DFT results

When the reaction AsH2C(CH3)3(g) → AsHC(CH3)3* + H* (dissociative adsorption) at neighbouring atoms of two dimers in one row (bare Si and bare Si) on 2×1-reconstructed clean Si(001) (surface supercell of 2.36 nm²) is calculated with r2SCAN+rVV10, the As-Si distance at the transition state (a bond that the reaction forms) is 2.37 Å, the H-Si distance at the transition state (a bond that the reaction forms) is 1.94 Å, the As-H distance at the transition state (a bond that the reaction breaks) is 1.74 Å and the lower bound on the transition state's imaginary frequency is 708 cm-1.